DFT results

Within r²SCAN, the yttrium copper indium oxide YCu2InO4 in P-3m1 is found to have a mean longitudinal polar phonon of 57 meV.

Within r²SCAN, the sodium copper phosphide Na2CuP in Cmcm is found to have a mean longitudinal polar phonon of 27 meV.